1. Ca$_{6}$N$_{3}$HBr$_{2}$ in P$\bar{3}$m1, No. 164: r2SCAN meta-GGA formation energy from the elements -1.41 eV per atom
2. Y$_{2}$CoAl$_{3}$ in R$\bar{3}$m, No. 166: r2SCAN meta-GGA ρ × λ (worst axis) 26.7 ×10⁻¹⁶ Ω m²
3. Mg$_{2}$CuAuSb$_{2}$ in Pm, No. 6: r2SCAN meta-GGA antimony 5p occupation number per atom 4.3, occupied Sb 5p band centre relative to E$_{F}$ -3.81 eV
4. CrFe$_{4}$Ir in F$\bar{4}$3m, No. 216: r2SCAN meta-GGA spontaneous magnetization 1.16 T, degree of spin polarisation at the Fermi energy -45 %
5. Pd$_{4}$CuGa in Cmmm, No. 65: r2SCAN meta-GGA elastic stiffness C44 90.4 GPa, elastic stiffness C55 51.2 GPa, elastic stiffness C66 89.1 GPa
6. Rb$_{3}$Au$_{3}$Bi$_{2}$ in R$\bar{3}$m, No. 166: r2SCAN+rVV10 d$_{NN}$(Au–Bi) 2.76 angstrom, first-neighbor distance r(Rb–Rb) 3.46 angstrom, d$_{NN}$(Rb–Bi) 3.62 angstrom
7. NbPt$_{9}$Cu$_{2}$ in P4/mmm, No. 123: r2SCAN meta-GGA L* value 86, CIE 1976 a* coordinate -1, yellowness (b*) 4, C* value in CIELAB color space 4
8. KTi3F9 in C2: r2SCAN+U calculated band gap of the insulating spin channel 7.58 eV